GaNbC2 (space group P63mc), +3% biaxial strain in the (11-20) plane, other dimensions held
functional: WC
elastic strain energy: 24.63 meV/atom
mean in-plane stress (negative in compression): 9.286 GPa

magnesite (magnesium carbonate) (space group No. 167), +1.5% biaxial strain in the (11-20) plane
functional: GGA-PBE
elastic strain energy: 2.360 meV/atom
mean in-plane stress (negative in compression): 2.950 GPa

monoclinic InAl<sub>3</sub>As<sub>4</sub> (space group No. 10), at 7.5 GPa
functional: PET-OMAD-S (machine-learned potential)
average volume per atom: 17.9 Å³ per atom

NaLi3H8N4 (space group I-4)
functional: GGA-PBEsol
enthalpy of formation: -0.54 eV/atom

cubic Co<sub>3</sub>Fe (space group No. 221)
functional: SCAN
DOS within ~0.2 eV of E<sub>F</sub>: 0.585 states/eV per atom
Fermi-surface average of v<sub>F</sub>: 4.890 10⁵ m/s
electron spin polarization in an energy window around E<sub>F</sub>: -58.36 %
largest atomic spin magnetic moment: 2.876 μB

rhombohedral CuInTe<sub>2</sub> (copper indium telluride) (space group No. 166)
functional: PET-OMat-S (machine-learned potential)
lowest optical phonon frequency at Γ (imaginary shown as negative): 44.02 1/cm

HfTiIr2Si4 (space group Pm), at 6 GPa
functional: GGA-PBE
DOS within ~0.2 eV of E<sub>F</sub>: 0.536 states/eV per atom

BaZrNi10 (space group P6/mmm)
functional: GGA-PBE
total magnetic moment per atom: 0.25 μB per atom

Mg2SbCl (space group R3m)
functional: PBE+D3(BJ)
remark: without LO-TO splitting
maximum zone-center phonon frequency (no LO-TO splitting): 299 1/cm

KLiBi2O6 (space group R3)
functional: GGA-PBEsol
remark: doubtful
m<sub>h</sub>* (harmonic average over directions): 2.687 m_0

rhombohedral ScBN<sub>2</sub> (space group No. 160)
functional: SevenNet-l3i5 (machine-learned potential)
average volume per atom: 10.1 Å³ per atom

Y2GeMoS8 (space group I-4m2)
functional: PET-OMat-S (machine-learned potential)
remark: without LO-TO splitting
maximum zone-center phonon frequency (no LO-TO splitting): 491 1/cm